Computed values

Calculations on the migration of a substitutional Ta impurity atom into a neighboring V_Rh in Rh (metallic rhodium) (space group Fm3̄m) (2.69 Å hop along (0, 0.5, 0.5) in fractional coordinates) with RPBE + a wind-force scattering model (remark: the same calculation in r2SCAN missed its lab check; its sign is often wrong in transition metals) yield an electron-wind coefficient K = Z*_wind ρ for current along the jump (negative for a push along the electron flow) of 100 μΩ-cm.
With ωB97X-D3(BJ), we obtain for the reactant complex (RC) of the silylation YCl₃(g) + SiH₄(g) → Y(SiH₃)Cl₂(g) + HCl(g) (total electron spin 0) an interatomic distance R(Y-Cl) for the bond cleaved during the reaction of 2.44 Å, a Mayer bond order of the reaction's scissile Y–Cl bond of 1.01, an interatomic distance R(H-Si) for the bond cleaved during the reaction of 1.50 Å, a Mayer bond order of the reaction's scissile H–Si bond of 0.84, a separation of the yttrium and silicon atoms between which the reaction forms a bond of 3.08 Å and a Mayer bond order of the Y–Si bond formed in the reaction of 0.22.